Computed values

We ran DFT (PBEsol) on K2TaNbO6 in P4/mmm (remark: without LO-TO splitting) and found that its highest Γ-point phonon frequency is 819 1/cm.
When UAsS in I4/mmm is calculated with DFT (r2SCAN) (remark: doubtful; without LO-TO splitting), the highest Γ-point phonon frequency is 252 1/cm.
We ran MACE-MPA-0 (machine-learned potential) on Ga₄NiCo₂Ir in R-3m, #166 (remark: without LO-TO splitting) and found that its highest Γ-point phonon frequency is 214 1/cm.
We ran EAM (force field) on Au₈Ti in I4/mmm, #139 (remark: without LO-TO splitting) and found that its highest Γ-point phonon frequency is 190 1/cm.
When LaNbP2 in R-3m is calculated with PET-MAD-S 1.6 (machine-learned potential) (remark: without LO-TO splitting), the highest Γ-point phonon frequency is 336 1/cm.
When Ag2CdGeO3Se in Cm is calculated with MACE-MPA-0 (machine-learned potential) (remark: without LO-TO splitting), the highest Γ-point phonon frequency is 637 1/cm.
When CdAg₈ in I4/mmm, #139 is calculated with MACE-MPA-0 (machine-learned potential) (remark: without LO-TO splitting), the highest Γ-point phonon frequency is 128 1/cm.
We ran MACE-MPA-0 (machine-learned potential) on ReCsCl₆ in R-3m, #166 (remark: without LO-TO splitting) and found that its highest Γ-point phonon frequency is 347 1/cm.